First-principles data

* BaLaNi2P2 [P-3m1]: AM05 formation energy per atom -0.99 eV/atom
* NiInSn [I4/mmm]: LDA formation energy per atom -0.18 eV/atom
* InSrZn2 [F-43m]: LDA formation energy per atom -0.10 eV/atom
* GaI4In2Na [P2/m]: PBEsol formation energy per atom -0.73 eV/atom
* Re2S2Se4W [Cm]: PET-OMat-S+D3(BJ) (machine-learned potential) formation energy per atom -0.44 eV/atom
* Br3Cl2Tl5 [C2/m]: optB88-vdW formation energy per atom -1.18 eV/atom
* BeCu2GeSe3Te [P1]: HSE06 formation energy per atom -0.44 eV/atom
* CdCu2S2SeSiTe [P1]: HSE06 formation energy per atom -0.52 eV/atom
* Cu3Ru2 [I4/mmm]: SevenNet-l3i5 (machine-learned potential) formation energy per atom 0.31 eV/atom
* F3NZn3 [Pm-3m]: PBEsol formation energy per atom -1.45 eV/atom
* In6Ir [P4/mmm]: LDA (remark: doubtful: it includes the strain energy of another functional's geometry) formation energy per atom -0.02 eV/atom
* BCuHgTe4Zn [I-4]: HSE06 formation energy per atom -0.19 eV/atom
* C2CaRu2 [Fddd]: PBEsol formation energy per atom -0.10 eV/atom
* HfSe2SnTe2 [P-3m1]: r2SCAN-L (remark: doubtful: it includes the strain energy of another functional's geometry) formation energy per atom -0.67 eV/atom
* Ge2Si [P3m1]: HSE06 (remark: doubtful: it includes the strain energy of another functional's geometry) formation energy per atom 0.02 eV/atom
* RhPt4Au4 [I4/mmm]: r2SCAN formation energy per atom 0.08 eV/atom
* HfNi6Sb [P4/mmm]: r2SCAN formation energy per atom -0.29 eV/atom
* GeMg2N4Si [I-4]: r2SCAN+D3(BJ) formation energy per atom -1.08 eV/atom
* KScSe2 [R3m]: HSE06 formation energy per atom -1.71 eV/atom
* HgMg5O6 [P4/mmm]: HSE06 (remark: doubtful: it includes the strain energy of another functional's geometry) formation energy per atom -2.27 eV/atom
* Al3As3S2SeSi3 [P31m]: r2SCAN+rVV10 formation energy per atom -0.55 eV/atom
* MoS5Se5Ti4 [P3m1]: HSE06 (remark: doubtful: it includes the strain energy of another functional's geometry) formation energy per atom -1.18 eV/atom
* Ag2YZn2 [I4/mmm]: SG4 formation energy per atom -0.23 eV/atom
* CdGaAsSe [R3m]: PBEsol formation energy per atom -0.41 eV/atom
* AlCu2O4Sc [P-3m1]: PBEsol formation energy per atom -2.20 eV/atom
* BeTe2Zn [Pmc2_1]: PET-OMAD-S+D3(BJ) (machine-learned potential) formation energy per atom -0.29 eV/atom
* Ag2MgSSe3Sn [Cm]: PBEsol formation energy per atom -0.47 eV/atom
* BrCl3KNa2Tl [Pm]: SCAN (remark: doubtful: it includes the strain energy of another functional's geometry) formation energy per atom -1.82 eV/atom
* ZrRuPdSi2 [I-4m2]: r2SCAN-L formation energy per atom -0.69 eV/atom
* Ir5V3 [Amm2]: LDA (remark: doubtful: it includes the strain energy of another functional's geometry) formation energy per atom -0.49 eV/atom
* NiAs-type CuSn: SCAN formation energy per atom -0.02 eV/atom
* BiInPt2Ti2 [I-42d]: r2SCAN formation energy per atom -0.73 eV/atom